DFT results

Crystal, System, Theory, Crystallographic density [g/cm³], ω_eff of the polar phonons [1/cm]
"polar orthorhombic (Pca21) HfO2 with Ce on 12.5% of the cation sites, with the dopants filling adjacent cation planes in turn, normal to the polar phase's c axis", "stress-free, Hf28Ce4O64 cell", r²SCAN+rVV10, 10.008, 292